DFT results

formula	case	functional	remark	thermodynamic threshold (T = 0 K) [eV]
H atom elimination from PH₂(NH₂) upon gas-phase electron capture to leave the PH(NH₂)⁻ anion	-	ωB97M-V//ωB97X-D3(BJ)	not checked against measurements	2.63
the gas-phase dissociative electron attachment e⁻ + C2F5CN → CF2CF2CN⁻ + F	parent molecule: pentafluoropropionitrile	r²SCAN-D4//ωB97X-D3(BJ)	not checked against measurements	3.02